{"formula": "MgBe2Zn2S5", "sg": "R3m", "case": "R3m order with 30% unlike pairs", "xc": "HSE06", "energy relative to the R3m order with 20% unlike pairs [meV/atom]": -1.678}
{"formula": "Ge4S2SeTe", "sg": "R3m, No. 160", "case": "ordered, space group R3m, 30% unlike pairs", "xc": "PBEsol", "remark": "doubtful: it relaxed to a cell whose proportions differ from the given one's by over 8%", "energy relative to the R3m order with 20% unlike pairs [meV/atom]": 0.216}
{"formula": "tantalum niobium tungsten carbide (TaNb2WC4)", "sg": "R-3m, No. 166", "case": "ordered, space group R-3m, 20% unlike pairs", "xc": "OFR2", "remark": "doubtful: it includes the strain energy of another functional's geometry", "energy relative to the R3m order with 20% unlike pairs [meV/atom]": 2.368}